r2SCAN gives LaPd₂O₄ (space group I4₁/a) (remark: the magnetic order is undecided) a net magnetic moment μ of 0.06 μB/atom.
r2SCAN gives Sc₁₆Ge₁₅VO₅₆ (space group R3̄m) (remark: the magnetic order is undecided) a net magnetic moment μ of 0.01 μB/atom.
r²SCAN+rVV10 predicts that BaIrAl₃ (space group Imma) has a net magnetic moment μ of 0.00 μB/atom.
r²SCAN+rVV10 gives LiAgO (space group I4/mmm) a net magnetic moment μ of 0.00 μB/atom.
r2SCAN predicts that NbRh (space group Pmma) has a net magnetic moment μ of 0.00 μB/atom.
r²SCANh predicts that CdIn₄As₄Se (space group R3m) has a net magnetic moment μ of 0.00 μB/atom.
r2SCAN gives Mg₈Se₇S (space group F4̄3m) a net magnetic moment μ of 0.00 μB/atom.
r²SCANh predicts that AgHg₁₂Cd₁₁O₂₄ (space group C2/m) (remark: the magnetic order is undecided) has a net magnetic moment μ of 0.02 μB/atom.
rev-vdW-DF2 gives NaTbO₂ (space group I4₁/amd) (remark: 4f moments left out) a net magnetic moment μ of 0.00 μB/atom.
HSE06 gives ZnGaAsS (space group R3m) a net magnetic moment μ of 0.00 μB/atom.
r2SCAN gives Pd₄Au₅ (space group I4/mmm) a net magnetic moment μ of 0.00 μB/atom.
r²SCAN+U+rVV10 predicts that CuNiCr₂O₈ (space group C2/m) (remark: the magnetic order is undecided) has a net magnetic moment μ of 0.00 μB/atom.